Simulation summary

- tetragonal YCo2Si2 (I4/mmm, #139), Fe(Co), 10% Fe: DFT (PBEsol) mean density of states in a window of roughly ±0.4 eV centred on E_F 0.582 states/eV per atom
- monoclinic Ga6N3P2As (Pm, #6), Li(i)^{×}, 24-atom cell: r2SCAN meta-GGA mean density of states in a window of roughly ±0.4 eV centred on E_F 0.119 states/eV per atom
- Cu2Sb-type manganese aluminum germanide: WC mean density of states in a window of roughly ±0.4 eV centred on E_F 0.537 states/eV per atom, degree of spin polarisation around E_F -41.27 %, largest atomic spin magnetic moment 1.732 Bohr magnetons [lab value: ordered moment 1.7 μB (Cu2Sb type, for Mn, M(I) site)]
- orthorhombic Ca2Ni2GaC (Immm, #71): r2SCAN+rVV10 mean density of states in a window of roughly ±0.4 eV centred on E_F 0.398 states/eV per atom
- hexagonal CaIn3 (P63/mmc, #194), V(Ca)^{×}, 24-atom cell: DFT (PBEsol) mean density of states in a window of roughly ±0.4 eV centred on E_F 0.530 states/eV per atom
- rhombohedral Ti2CGe (R-3m, #166): MS2 mean density of states in a window of roughly ±0.4 eV centred on E_F 0.519 states/eV per atom
- hexagonal SrHg3 (P63/mmc, #194), Na(Sr), 1 in 6: r2SCAN-L mean density of states in a window of roughly ±0.4 eV centred on E_F 0.499 states/eV per atom
- Pt7Ni2 (P-31m), Au substituting for Ni, 1 in 6: r2SCAN meta-GGA mean density of states in a window of roughly ±0.4 eV centred on E_F 0.942 states/eV per atom, degree of spin polarisation around E_F -25.42 %, net spin magnetic moment per cell 11.49 Bohr magnetons, largest atomic spin magnetic moment 1.257 Bohr magnetons
- enargite-type Cu3SbS4, Te(Sb), 1 in 4: HSE06 hybrid DFT mean density of states in a window of roughly ±0.4 eV centred on E_F 0.253 states/eV per atom
- cubic YScPt2 (Fm-3m, #225): DFT (PBEsol) mean density of states in a window of roughly ±0.4 eV centred on E_F 0.609 states/eV per atom
- PuOsB4 (Cmmm): optPBE-vdW (remark: not the ground state) mean density of states in a window of roughly ±0.4 eV centred on E_F 0.818 states/eV per atom, degree of spin polarisation around E_F 69.85 %, largest atomic spin magnetic moment 4.539 Bohr magnetons
- Pd3NiSe8 (C2/m), Cl substituting for Se (site 2 of 3), 1 in 24: DFT-LDA mean density of states in a window of roughly ±0.4 eV centred on E_F 0.449 states/eV per atom
- tetragonal Ti2Ni (I4/mcm, #140): r2SCAN meta-GGA mean density of states in a window of roughly ±0.4 eV centred on E_F 1.413 states/eV per atom
- rhombohedral Ga2Al3N4P (R3m, #160), V(Al)^{×} (site 2 of 3), 30-atom cell: DFT (PBEsol) (remark: doubtful: it relaxed to a cell whose proportions differ from the given one's by over 8%) mean density of states in a window of roughly ±0.4 eV centred on E_F 0.074 states/eV per atom
- RhNiCu2Al4 (Amm2): r2SCAN meta-GGA mean density of states in a window of roughly ±0.4 eV centred on E_F 0.304 states/eV per atom
- trigonal ordered W0.75Mo0.25Mn2 (P3m1, #156), W(Mn)^{×} (site 4 of 4), 36-atom cell: HSE06 hybrid DFT mean density of states in a window of roughly ±0.4 eV centred on E_F 0.828 states/eV per atom